Simulation summary

Crystal  Case  Method  Remark  Integrated absorption intensity A gained per cell, as for one IR line of equal height [km/mol]
α-cristobalite SiO2(101) slab bearing 4.9 single silanols (≡Si-OH) per square nanometer of surface  gain peak (mostly the O-H stretch of hydrogen-bonded OH bonded to Si; the higher in wavenumber of 2 such) in the infrared difference spectrum (after less before, reacting groups only, field normal to the surface, 20 cm-1 line width) of the step O-H* + Hf(OMe)4 → O-Hf(OMe)3* + MeOH, 1.6 nm² supercell  r²SCAN+rVV10  not checked against measurements; the product may have lower forms  320
hydroxylated monoclinic HfO2(001), with 7.6 bridging OH per nm²  gain peak (mostly the O-H stretch of weakly hydrogen-bonded OH bonded to two Hf) in the infrared difference spectrum (after less before, reacting groups only, field normal to the surface, 20 cm-1 line width) of the step O-H* + HfCl4 → O-HfCl3* + HCl, 1.1 nm² cell  r²SCAN+rVV10  not checked against measurements; the product may have lower forms  56